Relaxed structures from a DFT study of these cases:
- an O vacancy with added 2 H near the interface of SiO2 on the polar faces of Al0.25Ga0.75N
- an O vacancy near the interface of SiO2 on the polar faces of Al0.25Ga0.75N

They can include metastable forms and reference structures, such as a clean host or a free molecule. Learned potentials proposed many of the starting structures, and made any amorphous part.

A periodic cell (Al20Ga59H8N75O72Si33, charge +1, net moment 1 μB), relaxed in r2SCAN:
267
Lattice="11.4786 0 0 -0.4415 11.4701 0 0.8757 -0.6175 24.9292" pbc="T T T"
N 8.487 7.173 0.494
N 2.291 8.836 0.451
N 4.619 11.059 0.586
N 9.396 4.152 0.689
N 3.288 5.714 0.723
N 0.153 6.443 0.709
N 5.415 7.929 0.686
N 6.233 4.89 0.751
N 7.778 10.323 0.846
N 1.871 0.411 0.872
N 10.366 1.129 0.936
N 7.218 1.9 0.874
N 1.026 3.39 0.854
N 10.746 9.561 0.851
N 4.125 2.693 0.955
Ga 10.285 7.709 1.232
Ga 4.087 9.297 1.212
Ga 6.785 0.08 1.35
Ga 3.737 0.844 1.303
Ga 11.147 4.696 1.339
Ga 8.024 5.402 1.252
Ga 1.914 7.029 1.266
Ga 7.211 8.513 1.304
Al 1.044 10.062 1.284
Ga 9.007 2.388 1.409
Ga 2.778 3.972 1.426
Al 5.012 6.172 1.375
Al 9.478 10.852 1.44
Al 0.586 1.652 1.462
Ga 5.901 3.166 1.501
N 8.028 5.446 3.246
N 10.269 7.721 3.217
N 4.099 9.224 3.221
N 1.093 9.982 3.208
N 6.768 0.085 3.308
N 3.718 0.852 3.284
N 0.618 1.641 3.33
N 11.163 4.687 3.291
N 4.999 6.218 3.279
N 1.966 7.011 3.26
N 7.152 8.484 3.259
N 9.438 10.794 3.318
N 8.968 2.402 3.359
N 5.901 3.203 3.418
N 2.8 3.994 3.364
Ga 1.944 0.327 3.876
Ga 10.317 1.122 3.933
Ga 4.112 2.649 3.942
Ga 1.025 3.433 3.945
Ga 9.385 4.209 3.924
Al 6.311 4.975 3.915
Al 3.255 5.746 3.905
Ga 0.158 6.48 3.868
Ga 8.507 7.221 3.883
Al 5.415 7.987 3.86
Al 2.377 8.758 3.879
Ga 10.775 9.501 3.864
Ga 7.656 10.271 3.914
Ga 4.563 11.018 3.91
Ga 7.202 1.872 3.966
N 1.933 0.34 5.831
N 6.315 4.973 5.816
N 3.225 5.751 5.814
N 8.516 7.245 5.843
N 5.406 8.025 5.78
N 2.399 8.736 5.814
N 10.766 9.513 5.824
N 10.311 1.111 5.88
N 7.183 1.838 5.912
N 4.103 2.643 5.891
N 0.989 3.439 5.884
N 9.435 4.213 5.882
N 0.18 6.449 5.851
N 7.619 10.307 5.884
N 4.587 11.005 5.884
Al 11.181 4.695 6.446
Al 1.921 6.979 6.415
Ga 10.295 7.736 6.445
Al 4.136 9.255 6.449
Ga 1.055 10.029 6.446
Al 6.751 0.082 6.468
Ga 3.694 0.835 6.483
Ga 0.612 1.62 6.471
Ga 8.972 2.397 6.453
Ga 5.883 3.189 6.476
Ga 2.773 3.955 6.455
Ga 8.068 5.466 6.503
Ga 5.001 6.246 6.496
Ga 7.168 8.499 6.484
Ga 9.424 10.781 6.455
N 11.188 4.663 8.338
N 1.926 6.955 8.323
N 6.741 0.098 8.368
N 0.641 1.57 8.432
N 8.963 2.387 8.393
N 5.847 3.229 8.439
N 2.8 3.911 8.4
N 10.266 7.76 8.4
N 4.177 9.232 8.375
N 1.068 10.091 8.42
N 9.432 10.775 8.422
N 3.667 0.875 8.456
N 8.023 5.451 8.464
N 5.052 6.241 8.501
N 7.125 8.471 8.458
Al 4.105 2.67 8.948
Ga 0.117 6.463 8.93
Ga 2.379 8.752 8.908
Ga 10.31 1.123 8.967
Ga 7.169 1.897 8.981
Ga 1.03 3.382 9.046
Ga 9.412 4.191 8.977
Ga 3.269 5.677 9.031
Ga 10.792 9.513 9.039
Ga 7.624 10.272 8.973
Ga 4.559 11.035 9.045
Al 1.949 0.36 9.058
Al 6.312 4.948 9.128
Ga 8.505 7.241 9.105
Al 5.415 7.999 9.149
N 4.072 2.716 10.793
N 2.358 8.676 10.842
N 10.27 1.153 10.944
N 7.207 1.898 10.934
N 9.434 4.133 10.898
N 0.148 6.491 10.859
N 7.661 10.28 10.903
N 1.971 0.379 11.02
N 0.982 3.281 11.004
N 3.199 5.709 11.029
N 6.317 4.924 11.097
N 8.526 7.247 11.059
N 5.339 8.07 11.148
N 10.833 9.562 11.055
N 4.549 11.013 11.075
Al 1.873 6.945 11.18
Ga 9.425 10.804 11.32
Al 8.942 2.414 11.378
Ga 3.795 0.987 11.511
Ga 11.209 4.677 11.494
Ga 6.807 0.112 11.593
Al 0.546 1.52 11.618
Ga 5.802 3.083 11.577
Ga 1.182 10.031 11.59
Ga 2.74 3.885 11.67
Ga 8.153 5.415 11.67
Ga 10.324 7.728 11.748
Ga 7.204 8.539 11.703
Al 3.933 9.312 11.655
Ga 4.975 6.208 11.804
O 5.12 1.956 13.041
H 8.865 2.47 13.128
O 2.595 9.738 13.088
O 11.713 0.833 13.235
H 2.795 3.767 13.189
O 11.434 5.114 13.235
O 7.341 0.12 13.316
H 10.528 7.843 13.265
O 8.739 5.205 13.371
O 7.482 8.956 13.464
H 9.404 1.814 13.638
O 5.047 6.047 13.63
Si 10.135 5.137 14.172
Si 7.566 10.397 14.169
Si 10.513 0.745 14.304
O 9.203 10.836 14.274
Si 5.242 2.304 14.644
O 3.385 7.767 14.586
O 6.426 3.44 14.74
Si 2.992 9.322 14.659
O 4.317 10.218 14.811
O 10.186 3.744 15.022
Si 4.211 6.412 14.962
O 3.774 2.777 15.133
O 10.205 6.373 15.236
O 3.052 5.304 15.252
O 5.661 1.072 15.589
O 6.801 10.414 15.601
O 10.936 1.351 15.726
O 1.21 3.352 15.688
Si 2.758 3.822 15.832
O 1.911 9.539 15.829
O 7.8 5.592 15.872
Si 5.295 10.956 15.869
Si 11.164 2.96 16.037
Si 7.14 4.097 16.052
O 5.101 6.639 16.335
Si 9.018 6.626 16.292
O 8.737 8.236 16.44
O 10.973 9.675 16.632
O 8.159 3.026 16.707
O 5.938 4.306 17.119
Si 1.004 9.399 17.184
Si 9.518 9.382 17.306
O 4.732 10.586 17.327
O 3.037 3.82 17.398
O 8.641 10.73 17.542
O 10.631 3.196 17.552
Si 5.612 5.8 17.666
O 9.491 6.17 17.769
O 1.091 7.94 17.922
Si 9.08 2.995 18.055
O 1.471 10.546 18.248
O 6.944 6.303 18.485
O 4.413 5.671 18.73
O 8.934 1.577 18.788
Si 3.159 4.639 18.767
O 9.887 8.904 18.813
Si 5.347 -0.437 18.882
Si 8.485 0.032 18.865
Si 8.438 5.782 18.941
O 6.902 -0.066 19.009
O 1.847 5.558 18.985
O 4.503 0.928 19.133
O 8.556 4.161 19.062
Si 1.396 7.081 19.294
Si 1.69 -0.356 19.77
O 3.407 3.458 19.827
O 4.46 9.759 19.797
O 2.099 1.198 19.961
O 2.619 7.838 20.027
Si 3.583 1.876 20.096
Si 9.946 9.841 20.15
O 8.641 10.778 20.188
O 11.187 10.87 20.157
O 8.915 6.486 20.304
O 11.585 6.907 20.28
Si 3.281 9.135 20.732
O 2.152 10.293 20.828
Si 10.193 7.135 21.067
O 10.021 8.731 21.302
O 4.32 1.901 21.527
O 5.801 -0.245 22.07
O 3.652 8.686 22.254
Si 5.246 1.158 22.6
O 10.116 6.472 22.574
O 5.351 4.187 23.232
O 1.563 7.307 23.234
O 6.154 8.637 23.156
O 11.479 4.274 23.287
O 2.751 4.696 23.345
O 6.441 1.934 23.383
O 10.195 1.911 23.386
O 8.78 4.105 23.384
O 7.4 6.253 23.396
O 1.55 0.881 23.501
O 4.676 6.609 23.539
Ga 6.02 10.376 23.515
O 8.207 -0.561 23.566
O 8.736 8.329 23.572
Si 2.698 8.381 23.553
O 10.342 10.346 23.621
O 4.137 0.627 23.741
Ga 7.018 3.716 23.729
Ga 1.189 5.57 23.679
Si 8.957 6.743 23.681
O 1.987 9.857 23.682
Si 10.207 3.457 23.798
Si 4.202 5.074 23.846
Si 6.149 7.235 23.835
Ga 11.283 0.591 23.881
Si 2.713 -0.062 24.038
Si 8.867 9.857 24
H 8.057 1.255 24.777
H 1.93 2.759 24.758
H 11.567 9.04 24.759
H 5.098 2.122 24.871

A periodic cell (Al20Ga59H8N75O72Si33, charge +1, net moment 1 μB), relaxed in r2SCAN:
267
Lattice="11.4786 0 0 -0.4415 11.4701 0 0.8757 -0.6175 24.9292" pbc="T T T"
N 2.28 8.846 0.441
N 8.476 7.183 0.489
N 4.605 11.07 0.579
N 9.385 4.162 0.684
N 6.223 4.9 0.745
N 3.277 5.724 0.717
N 0.142 6.453 0.702
N 5.404 7.939 0.681
N 1.015 3.4 0.846
N 10.736 9.571 0.841
N 7.765 10.331 0.838
N 1.861 0.422 0.86
N 10.355 1.14 0.929
N 7.207 1.91 0.866
N 4.115 2.703 0.95
Ga 8.013 5.412 1.248
Ga 10.274 7.719 1.224
Ga 4.076 9.307 1.204
Ga 6.773 0.09 1.341
Ga 3.726 0.854 1.298
Ga 11.136 4.706 1.333
Ga 1.903 7.039 1.258
Ga 7.2 8.522 1.299
Al 1.034 10.072 1.273
Ga 8.995 2.398 1.402
Ga 2.767 3.981 1.419
Al 5.002 6.181 1.369
Al 9.466 10.862 1.43
Al 0.575 1.662 1.453
Ga 5.892 3.176 1.495
N 8.018 5.456 3.242
N 10.257 7.729 3.209
N 4.089 9.234 3.215
N 1.083 9.992 3.197
N 6.757 0.097 3.299
N 3.707 0.862 3.279
N 0.608 1.652 3.321
N 11.152 4.697 3.284
N 4.99 6.226 3.275
N 1.955 7.02 3.252
N 7.142 8.493 3.253
N 9.426 10.804 3.308
N 8.956 2.413 3.352
N 5.892 3.213 3.412
N 2.79 4.004 3.358
Ga 1.932 0.336 3.867
Ga 10.306 1.132 3.924
Ga 4.103 2.66 3.935
Ga 1.014 3.444 3.939
Ga 9.374 4.218 3.918
Al 6.302 4.984 3.913
Al 3.245 5.756 3.898
Ga 0.147 6.49 3.862
Ga 8.496 7.23 3.881
Al 5.405 7.996 3.854
Al 2.365 8.768 3.87
Ga 10.763 9.509 3.851
Ga 7.643 10.281 3.906
Ga 4.554 11.028 3.904
Ga 7.192 1.881 3.962
N 1.919 0.349 5.821
N 6.308 4.981 5.816
N 3.216 5.762 5.807
N 0.168 6.458 5.846
N 8.504 7.252 5.842
N 5.396 8.034 5.774
N 2.388 8.745 5.804
N 10.753 9.52 5.808
N 10.3 1.121 5.87
N 7.174 1.847 5.909
N 4.096 2.655 5.883
N 0.979 3.452 5.879
N 9.425 4.221 5.877
N 7.604 10.317 5.875
N 4.579 11.016 5.879
Ga 8.963 2.407 6.45
Ga 2.767 3.966 6.447
Al 11.168 4.705 6.444
Al 1.91 6.988 6.406
Ga 10.284 7.747 6.44
Al 4.124 9.264 6.439
Ga 1.039 10.035 6.433
Ga 9.411 10.787 6.437
Al 6.742 0.093 6.471
Ga 3.683 0.847 6.467
Ga 0.6 1.631 6.46
Ga 5.876 3.196 6.477
Ga 8.062 5.472 6.505
Ga 4.992 6.255 6.49
Ga 7.156 8.511 6.481
N 11.171 4.675 8.339
N 1.914 6.96 8.315
N 6.733 0.113 8.378
N 3.651 0.888 8.434
N 0.629 1.586 8.42
N 8.961 2.394 8.391
N 5.843 3.234 8.444
N 2.799 3.922 8.393
N 10.255 7.772 8.396
N 4.163 9.24 8.362
N 1.047 10.092 8.405
N 9.418 10.777 8.393
N 8.022 5.45 8.472
N 5.044 6.251 8.495
N 7.114 8.485 8.457
Al 4.096 2.675 8.943
Ga 0.105 6.475 8.925
Ga 2.365 8.759 8.893
Al 1.934 0.364 9.022
Ga 10.298 1.109 8.952
Ga 7.175 1.913 8.994
Ga 1.027 3.402 9.028
Ga 9.407 4.186 9
Ga 3.261 5.688 9.027
Ga 10.763 9.531 9.04
Ga 7.626 10.285 8.981
Ga 4.536 11.046 9.027
Al 6.304 4.959 9.124
Ga 8.495 7.25 9.095
Al 5.403 8.011 9.141
N 4.077 2.708 10.792
N 2.344 8.686 10.83
N 10.277 1.125 10.909
N 9.431 4.11 10.945
N 0.135 6.501 10.854
N 7.654 10.298 10.909
N 1.947 0.375 10.967
N 7.242 1.92 10.966
N 0.981 3.314 10.989
N 3.194 5.728 11.031
N 8.515 7.254 11.047
N 4.508 11.026 11.043
N 6.309 4.94 11.088
N 5.325 8.083 11.141
N 10.804 9.572 11.055
Al 1.861 6.956 11.177
Al 8.99 2.375 11.39
Ga 6.761 0.121 11.53
Ga 3.749 0.989 11.504
Al 0.554 1.551 11.536
Ga 11.209 4.695 11.51
Ga 1.156 10.033 11.529
Ga 9.403 10.804 11.454
Ga 5.808 3.106 11.582
Ga 2.751 3.891 11.711
Ga 8.138 5.427 11.663
Ga 10.31 7.739 11.737
Ga 7.189 8.547 11.683
Al 3.917 9.323 11.655
Ga 4.965 6.22 11.799
O 5.175 2.054 13.042
O 2.646 9.709 13.091
O 11.706 1.038 13.181
O 11.411 5.17 13.246
O 7.058 0.076 13.295
H 9.372 2.013 13.327
H 10.501 7.861 13.254
O 8.71 5.252 13.368
O 7.478 8.97 13.448
H 2.883 0.461 13.61
O 5.019 6.042 13.625
H 2.858 1.191 13.785
O 9.104 11.042 13.812
Si 10.353 1.005 14.025
Si 7.486 10.448 14.065
Si 10.104 5.24 14.174
Si 5.257 2.355 14.641
O 3.367 7.756 14.634
Si 3.014 9.315 14.677
O 6.443 3.477 14.782
O 4.354 10.185 14.859
Si 4.172 6.382 14.956
O 3.758 2.822 15.07
O 10.149 3.901 15.086
O 2.971 5.294 15.179
O 10.151 6.501 15.21
O 10.646 1.449 15.534
O 5.619 1.102 15.587
O 1.172 3.264 15.648
O 6.876 10.512 15.568
Si 2.701 3.817 15.787
O 1.896 9.565 15.814
O 7.792 5.613 15.906
Si 5.338 10.991 15.862
Si 11.092 2.977 15.997
Si 7.157 4.109 16.098
O 5.063 6.567 16.333
Si 8.988 6.681 16.308
O 8.68 8.282 16.487
O 10.939 9.693 16.634
O 8.174 3.028 16.738
O 5.961 4.282 17.179
Si 0.981 9.418 17.167
O 3.003 3.854 17.348
Si 9.494 9.414 17.34
O 4.835 10.603 17.336
O 10.648 3.138 17.549
O 8.624 10.763 17.598
Si 5.603 5.781 17.685
O 9.492 6.208 17.77
O 1.071 7.957 17.906
Si 9.098 2.995 18.082
O 1.449 10.562 18.234
O 6.936 6.308 18.496
Si 3.132 4.644 18.736
O 4.396 5.665 18.739
O 9.884 8.927 18.837
Si 5.367 -0.425 18.897
Si 8.484 0.059 18.932
O 8.939 1.601 18.855
Si 8.442 5.805 18.943
O 1.825 5.569 18.954
O 6.903 -0.023 19.103
O 4.484 0.922 19.112
O 8.595 4.188 19.069
Si 1.383 7.092 19.274
Si 1.686 -0.349 19.763
O 3.38 3.452 19.781
O 4.461 9.758 19.786
O 2.092 1.203 19.961
O 2.613 7.842 20.001
Si 3.575 1.879 20.076
Si 9.953 9.856 20.178
O 8.646 10.789 20.243
O 11.186 10.889 20.168
O 8.909 6.517 20.306
O 11.582 6.911 20.272
Si 3.277 9.134 20.715
O 2.151 10.292 20.81
Si 10.197 7.146 21.07
O 10.047 8.74 21.322
O 4.329 1.923 21.499
O 5.777 -0.238 22.068
O 3.641 8.68 22.237
Si 5.236 1.175 22.587
O 10.112 6.476 22.575
O 5.338 4.191 23.23
O 1.549 7.319 23.228
O 6.14 8.647 23.152
O 11.472 4.278 23.282
O 2.74 4.709 23.338
O 6.436 1.944 23.369
O 10.179 1.921 23.38
O 8.771 4.119 23.379
O 7.389 6.262 23.39
O 1.534 0.889 23.491
O 4.668 6.617 23.533
Si 2.689 8.39 23.541
Ga 6.005 10.386 23.509
O 8.192 -0.553 23.559
O 8.725 8.336 23.563
O 10.328 10.357 23.616
O 4.118 0.661 23.726
Ga 7.009 3.726 23.722
Ga 1.177 5.581 23.672
Si 8.947 6.75 23.675
O 1.99 9.871 23.666
Si 10.196 3.467 23.793
Si 4.191 5.082 23.841
Si 6.139 7.245 23.829
Ga 11.268 0.601 23.874
Si 2.703 -0.046 24.026
Si 8.853 9.865 23.993
H 1.919 2.771 24.75
H 11.555 9.048 24.749
H 8.046 1.266 24.769
H 5.086 2.131 24.865

A periodic cell (Al20Ga59H8N75O72Si33, charge +2), relaxed in r2SCAN:
267
Lattice="11.4786 0 0 -0.4415 11.4701 0 0.8757 -0.6175 24.9292" pbc="T T T"
N 8.494 7.163 0.505
N 2.298 8.829 0.464
N 4.626 11.054 0.6
N 9.405 4.144 0.708
N 3.294 5.707 0.739
N 0.16 6.436 0.726
N 5.421 7.924 0.701
N 6.241 4.883 0.767
N 1.881 0.406 0.884
N 7.227 1.894 0.889
N 1.034 3.384 0.871
N 10.755 9.555 0.865
N 7.787 10.315 0.863
N 10.375 1.122 0.952
N 4.135 2.687 0.971
Ga 10.292 7.704 1.238
Ga 4.094 9.292 1.219
Ga 3.746 0.838 1.312
Ga 8.031 5.395 1.262
Ga 1.922 7.024 1.275
Ga 7.22 8.506 1.311
Al 1.053 10.057 1.292
Ga 6.794 0.074 1.359
Ga 9.016 2.381 1.421
Ga 2.787 3.965 1.437
Ga 11.154 4.69 1.353
Al 5.02 6.165 1.385
Al 0.595 1.645 1.473
Ga 5.912 3.159 1.513
Al 9.486 10.846 1.453
N 10.278 7.719 3.23
N 4.109 9.222 3.236
N 1.104 9.98 3.221
N 6.779 0.083 3.324
N 3.728 0.848 3.3
N 0.628 1.637 3.346
N 11.172 4.683 3.311
N 8.04 5.442 3.263
N 5.01 6.214 3.293
N 1.976 7.009 3.273
N 7.163 8.48 3.272
N 9.449 10.791 3.336
N 8.979 2.398 3.377
N 5.914 3.197 3.435
N 2.81 3.99 3.381
Ga 1.954 0.323 3.882
Ga 10.328 1.119 3.945
Ga 4.124 2.645 3.946
Ga 9.393 4.204 3.934
Al 6.322 4.972 3.922
Al 3.266 5.745 3.909
Ga 0.169 6.48 3.872
Ga 8.518 7.218 3.891
Al 5.427 7.984 3.866
Al 2.387 8.756 3.886
Ga 10.787 9.497 3.87
Ga 7.665 10.267 3.921
Ga 4.575 11.014 3.917
Ga 7.215 1.867 3.978
Ga 1.035 3.429 3.954
N 1.944 0.339 5.847
N 6.328 4.973 5.83
N 3.238 5.755 5.823
N 5.419 8.025 5.791
N 2.41 8.738 5.829
N 10.78 9.513 5.837
N 10.324 1.11 5.905
N 7.202 1.838 5.935
N 4.119 2.642 5.901
N 1 3.438 5.902
N 9.444 4.206 5.904
N 0.192 6.451 5.863
N 8.529 7.243 5.858
N 7.632 10.306 5.9
N 4.602 11.006 5.9
Ga 2.792 3.959 6.446
Al 11.191 4.7 6.444
Al 1.933 6.981 6.419
Al 6.765 0.081 6.478
Ga 3.707 0.835 6.482
Ga 0.627 1.618 6.476
Ga 8.987 2.394 6.472
Ga 5.898 3.189 6.477
Ga 8.08 5.466 6.508
Ga 5.013 6.247 6.496
Ga 10.308 7.737 6.45
Ga 7.18 8.498 6.489
Al 4.148 9.254 6.451
Ga 1.067 10.028 6.455
Ga 9.437 10.775 6.455
N 11.194 4.678 8.341
N 1.94 6.959 8.336
N 6.757 0.101 8.39
N 8.987 2.377 8.446
N 2.822 3.919 8.395
N 10.281 7.767 8.415
N 4.19 9.231 8.381
N 1.081 10.093 8.444
N 9.448 10.768 8.433
N 3.678 0.879 8.462
N 0.658 1.575 8.461
N 5.866 3.229 8.45
N 8.038 5.448 8.48
N 5.066 6.245 8.51
N 7.14 8.474 8.473
Al 4.119 2.674 8.941
Ga 0.133 6.475 8.933
Ga 2.397 8.754 8.912
Ga 10.335 1.093 8.964
Ga 7.174 1.9 8.985
Ga 1.049 3.413 9.006
Ga 9.43 4.201 8.982
Ga 3.285 5.683 9.028
Ga 7.644 10.271 8.98
Ga 4.563 11.034 9.036
Al 1.972 0.36 9.06
Al 6.322 4.952 9.13
Ga 8.521 7.243 9.105
Ga 10.803 9.516 9.057
Al 5.428 8.001 9.15
N 4.09 2.725 10.786
N 9.454 4.122 10.927
N 0.164 6.505 10.869
N 2.382 8.681 10.857
N 7.676 10.285 10.914
N 10.313 1.121 11.002
N 7.238 1.909 10.977
N 1.001 3.34 10.96
N 3.213 5.713 11.034
N 1.979 0.397 11.064
N 6.324 4.928 11.103
N 8.544 7.242 11.064
N 10.85 9.568 11.087
N 4.545 11.019 11.056
Al 1.892 6.951 11.187
N 5.353 8.073 11.162
Al 8.985 2.393 11.268
Ga 9.424 10.769 11.418
Ga 6.794 0.102 11.549
Ga 3.828 1.006 11.539
Al 0.589 1.607 11.483
Ga 11.223 4.706 11.501
Ga 5.808 3.098 11.587
Ga 1.208 10.022 11.587
Ga 2.764 3.898 11.652
Ga 8.15 5.418 11.668
Ga 7.216 8.529 11.69
Al 3.954 9.323 11.67
Ga 4.98 6.212 11.81
Ga 10.34 7.729 11.759
O 5.069 1.951 13.035
O 2.634 9.77 13.111
H 2.737 3.685 13.168
O 7.141 0.082 13.309
O 11.722 1.294 13.324
O 11.404 5.119 13.252
H 10.528 7.837 13.278
O 8.703 5.155 13.368
O 7.541 8.961 13.447
H 9.296 2.023 13.472
O 4.996 5.998 13.631
O 9.161 11.035 13.901
H 0.888 1.637 13.975
Si 7.518 10.421 14.091
Si 10.208 1.054 14.157
Si 10.095 5.189 14.176
O 3.273 7.688 14.551
Si 5.209 2.253 14.65
Si 2.998 9.268 14.674
O 6.402 3.38 14.752
Si 4.131 6.353 14.949
O 4.399 10.04 14.86
O 3.732 2.708 15.146
O 10.161 3.847 15.093
O 2.981 5.223 15.223
O 10.123 6.45 15.204
O 5.6 0.994 15.565
O 10.669 1.421 15.634
O 1.165 3.167 15.63
O 6.886 10.457 15.581
Si 2.699 3.75 15.826
O 1.911 9.535 15.832
O 7.745 5.59 15.856
Si 5.334 10.891 15.876
Si 11.083 2.98 16.072
Si 7.106 4.086 16.054
O 5.017 6.601 16.318
Si 8.949 6.644 16.293
O 8.68 8.251 16.478
O 10.951 9.647 16.631
O 8.142 3.037 16.725
O 5.888 4.284 17.102
Si 0.988 9.377 17.186
Si 9.502 9.379 17.336
O 4.807 10.533 17.343
O 2.907 3.789 17.395
O 10.61 3.175 17.598
O 8.643 10.739 17.577
Si 5.555 5.778 17.652
O 9.436 6.149 17.751
O 1.08 7.914 17.916
Si 9.039 2.996 18.093
O 1.449 10.527 18.248
O 6.89 6.287 18.467
O 4.353 5.638 18.704
O 8.903 1.58 18.819
Si 3.102 4.604 18.767
O 9.883 8.9 18.835
Si 8.479 0.028 18.908
Si 8.389 5.786 18.941
Si 4.916 10.996 18.903
O 1.8 5.528 19.005
O 6.901 -0.079 19.065
O 4.489 0.882 19.119
O 8.514 4.167 19.085
Si 1.371 7.061 19.3
Si 1.689 -0.38 19.778
O 3.403 3.42 19.803
O 4.46 9.717 19.802
O 2.099 1.172 19.967
O 2.6 7.81 20.027
Si 3.586 1.842 20.091
Si 9.945 9.835 20.178
O 8.647 10.78 20.223
O 11.188 10.856 20.177
O 8.875 6.507 20.29
O 11.551 6.9 20.273
Si 3.275 9.1 20.736
O 2.154 10.265 20.826
Si 10.164 7.127 21.068
O 10.008 8.721 21.324
O 4.34 1.884 21.512
O 5.8 -0.26 22.082
O 3.648 8.653 22.256
Si 5.254 1.151 22.605
O 10.092 6.449 22.565
O 6.151 8.629 23.17
O 5.351 4.171 23.251
O 11.481 4.271 23.303
O 1.555 7.303 23.256
O 6.451 1.925 23.387
O 10.198 1.903 23.405
O 8.785 4.101 23.407
O 2.755 4.687 23.361
O 7.396 6.242 23.41
O 1.554 0.874 23.516
Ga 6.028 10.368 23.525
O 8.214 -0.571 23.583
O 4.678 6.599 23.555
O 8.738 8.316 23.593
Si 2.701 8.37 23.563
O 10.35 10.335 23.638
O 4.14 0.637 23.748
Ga 7.022 3.706 23.739
Ga 1.195 5.563 23.694
Si 8.954 6.727 23.69
O 2.006 9.853 23.691
Si 10.212 3.45 23.814
Si 6.149 7.227 23.848
Ga 11.287 0.582 23.893
Si 4.206 5.063 23.861
Si 2.722 -0.064 24.048
Si 8.874 9.846 24.014
H 8.068 1.25 24.792
H 1.937 2.754 24.774
H 11.574 9.037 24.773
H 5.106 2.116 24.886
